First-principles data

DFT (r2SCAN) gives Hf3ZrGe4Sb4 in I4mm (at 1 GPa) a density of electronic states g(E) within roughly 0.4 eV on either side of the Fermi level of 0.319 states/eV per atom.

DFT (r2SCAN) predicts that Rb<sub>2</sub>NbF<sub>4</sub> (rubidium niobium fluoride) in Fmmm has a density of electronic states g(E) within roughly 0.4 eV on either side of the Fermi level of 0.747 states/eV per atom and a max. Γ phonon freq. (computed cell) of 502.0 cm⁻¹.

DFT (r2SCAN) predicts that FeBiO<sub>4</sub> (iron bismuth oxide) in Cmmm has a density of electronic states g(E) within roughly 0.4 eV on either side of the Fermi level of 0.124 states/eV per atom, a spin polarization near the Fermi level of 64.38 % and a max. atomic spin moment m<sub>s</sub> of 4.051 μB.

WC gives intermetallic HfPt in P4/nmm a density of electronic states g(E) within roughly 0.4 eV on either side of the Fermi level of 0.808 states/eV per atom.

DFT (r2SCAN) gives Ca8CdPd3 in P422 a density of electronic states g(E) within roughly 0.4 eV on either side of the Fermi level of 0.667 states/eV per atom.

r²SCAN+D3(BJ)-ATM+SOC gives intermetallic Sc<sub>2</sub>ZnAl<sub>3</sub> in P6<sub>3</sub>/mmc a density of electronic states g(E) within roughly 0.4 eV on either side of the Fermi level of 0.640 states/eV per atom.

rev-vdW-DF2 predicts that LaSnO in P4/nmm (remark: doubtful) has a density of electronic states g(E) within roughly 0.4 eV on either side of the Fermi level of 0.328 states/eV per atom.

rev-vdW-DF2 predicts that Sc<sub>2</sub>SiTe in R-3m has a density of electronic states g(E) within roughly 0.4 eV on either side of the Fermi level of 0.258 states/eV per atom.

WC gives intermetallic Nb<sub>2</sub>VCuAu in I4mm a density of electronic states g(E) within roughly 0.4 eV on either side of the Fermi level of 0.715 states/eV per atom.

DFT (PBEsol) predicts that intermetallic TaMn<sub>2</sub>Ga in P4/mmm has a density of electronic states g(E) within roughly 0.4 eV on either side of the Fermi level of 0.704 states/eV per atom, a spin polarization near the Fermi level of -59.01 % and a max. atomic spin moment m<sub>s</sub> of 1.244 μB.

DFT (r2SCAN) gives Zr<sub>5</sub>NbN<sub>6</sub> (zirconium niobium nitride) in P-6m2 a density of electronic states g(E) within roughly 0.4 eV on either side of the Fermi level of 0.288 states/eV per atom.

DFT (PBEsol) predicts that Zr4CuRh in P4/mmm has a density of electronic states g(E) within roughly 0.4 eV on either side of the Fermi level of 0.801 states/eV per atom and a max. Γ phonon freq. (computed cell) of 227.5 cm⁻¹.

rev-vdW-DF2 gives intermetallic K<sub>2</sub>PbBi<sub>2</sub> in Ibam a density of electronic states g(E) within roughly 0.4 eV on either side of the Fermi level of 0.646 states/eV per atom and a max. Γ phonon freq. (computed cell) of 124.0 cm⁻¹.

hybrid DFT (HSE06) predicts that Ag3SbTe4 in C2/m has a density of electronic states g(E) within roughly 0.4 eV on either side of the Fermi level of 0.353 states/eV per atom.

hybrid DFT (HSE06) gives intermetallic ZrTaAg in P4/nmm a density of electronic states g(E) within roughly 0.4 eV on either side of the Fermi level of 0.712 states/eV per atom.

rVV10 gives Cu<sub>2</sub>VTe<sub>3</sub>S in Cm a density of electronic states g(E) within roughly 0.4 eV on either side of the Fermi level of 0.520 states/eV per atom, a max. Γ phonon freq. (computed cell) of 433.9 cm⁻¹ and a ΔE<sub>mix</sub> vs. P-42m Cu<sub>2</sub>VS<sub>4</sub> and P-42m Cu<sub>2</sub>VTe<sub>4</sub> of -14.40 meV atom⁻¹.

SCAN+rVV10 gives ZrTiAs (zirconium titanium arsenide) in I4/mmm a density of electronic states g(E) within roughly 0.4 eV on either side of the Fermi level of 0.563 states/eV per atom.

vdW-DF gives intermetallic Hf<sub>3</sub>Nb<sub>5</sub>Ru<sub>4</sub> in I4/mmm (uniaxial strain ε = -2% along [001]) a density of electronic states g(E) within roughly 0.4 eV on either side of the Fermi level of 0.846 states/eV per atom.

DFT (LDA) gives Lu<sub>6</sub>As<sub>2</sub>PSb<sub>3</sub> in C2/m a density of electronic states g(E) within roughly 0.4 eV on either side of the Fermi level of 0.192 states/eV per atom.

DFT (PBEsol) predicts that CuAl in P2/m has a density of electronic states g(E) within roughly 0.4 eV on either side of the Fermi level of 0.269 states/eV per atom.

vdW-DF gives intermetallic YZrZnCd in I4/mmm a density of electronic states g(E) within roughly 0.4 eV on either side of the Fermi level of 0.901 states/eV per atom and a ΔE<sub>mix</sub> vs. P4/mmm YZrZn<sub>2</sub> and P4/mmm YZrCd<sub>2</sub> of 25.87 meV atom⁻¹.

HSE03+SOC gives Ta<sub>2</sub>NbN<sub>3</sub> (tantalum niobium nitride) in P-62c a density of electronic states g(E) within roughly 0.4 eV on either side of the Fermi level of 0.094 states/eV per atom.

rev-vdW-DF2 predicts that intermetallic PdNi<sub>2</sub>Cd<sub>3</sub> in P4/mmm has a density of electronic states g(E) within roughly 0.4 eV on either side of the Fermi level of 0.439 states/eV per atom.

hybrid DFT (HSE06) predicts that BaRh<sub>2</sub>GeP in Fmm2 has a density of electronic states g(E) within roughly 0.4 eV on either side of the Fermi level of 0.328 states/eV per atom.

HSEsol predicts that intermetallic ZnZrRh in P4/nmm has a density of electronic states g(E) within roughly 0.4 eV on either side of the Fermi level of 0.424 states/eV per atom.

hybrid DFT (HSE06) gives PdSi (palladium silicide) in P4/nmm a density of electronic states g(E) within roughly 0.4 eV on either side of the Fermi level of 0.208 states/eV per atom.

DFT (PBEsol) predicts that intermetallic LaHf<sub>2</sub>Hg<sub>3</sub>In<sub>6</sub> in C2/m has a density of electronic states g(E) within roughly 0.4 eV on either side of the Fermi level of 0.416 states/eV per atom, a G<sub>Hill</sub> of 34.09 GPa, a modulus of elasticity (Hill average) of 89.43 GPa, a Hill-averaged Poisson ratio of 0.312, a longitudinal wave speed c<sub>L</sub> in a polycrystal of 3.361 km/s and a transverse sound velocity v<sub>t</sub> of the polycrystalline aggregate of 1.758 km/s.

hybrid DFT (HSE06) gives NbMoCr<sub>2</sub>C<sub>2</sub> (niobium molybdenum chromium carbide) in P4mm a density of electronic states g(E) within roughly 0.4 eV on either side of the Fermi level of 0.497 states/eV per atom.

DFT (PBEsol) gives Gd<sub>3</sub>GaO (gadolinium gallium oxide) in P-4m2 (remark: doubtful) a density of electronic states g(E) within roughly 0.4 eV on either side of the Fermi level of 1.160 states/eV per atom.

DFT (PBEsol) predicts that tetragonal Fe1 Ni2 Ru1 Y4 in No. 139 has a density of electronic states g(E) within roughly 0.4 eV on either side of the Fermi level of 0.690 states/eV per atom, a G<sub>Hill</sub> of 45.42 GPa, a modulus of elasticity (Hill average) of 118.7 GPa, a max. Γ phonon freq. (computed cell) of 216.9 cm⁻¹, a ΔE<sub>mix</sub> vs. P4/mmm Y<sub>2</sub>RuNi and P4/mmm Y<sub>2</sub>FeNi of 3.384 meV atom⁻¹ and a Hill-averaged Poisson ratio of 0.307.

DFT (r2SCAN) gives Ti<sub>6</sub>Nb<sub>2</sub>CN in Fm-3m a density of electronic states g(E) within roughly 0.4 eV on either side of the Fermi level of 0.748 states/eV per atom, a max. Γ phonon freq. (computed cell) of 603.4 cm⁻¹ and a ΔE<sub>mix</sub> vs. Pm-3m Ti<sub>3</sub>NbN and Pm-3m Ti<sub>3</sub>NbC of -9.05 meV atom⁻¹.

TM predicts that Ti<sub>2</sub>W<sub>4</sub>CN<sub>5</sub> in P3m1 has a density of electronic states g(E) within roughly 0.4 eV on either side of the Fermi level of 0.424 states/eV per atom.